Computed values

Ba2OsO6 (P-3m1) was studied in MS0, where its theoretical VBM–CBM gap equals 1.35 eV.
Within SCAN+rVV10, Cu₅Zr (F4̄3m) is found to have a ΔH_f of -0.16 eV/atom.